| Formula | Symmetry | System | Theory | Remark | Apparent carrier density from the size of the mean Hall coefficient at 295 K [×10²² cm⁻³] | Hall mobility at 295 K per nm of mean free path [cm²/(V s)] |
|---|---|---|---|---|---|---|
| Cr2Ta | No. 227 | cell and coordinates from the r²SCAN meta-GGA | LAK + Boltzmann transport with a constant mean free path | the same calculation in r2SCAN missed its lab check | 8.03 | 0.732 |